According to DFT-r2SCAN, the GaSi3Ti2 (102) surface [Amm2, no. 38] has a specific surface energy of 1.77 J/m². According to DFT-r2SCAN, the Ir2Mn (101) surface [Cm, no. 8] has a specific surface energy of 2.38 J/m². At the r2SCAN+rVV10 level, the (112) surface of Ag2ZnGeS4 [I-42m] shows a specific surface energy of 0.63 J/m². At the DFT-r2SCAN level, the BeCs2O2 (011) surface [P2_1/c, no. 14] shows a specific surface energy of 0.17 J/m².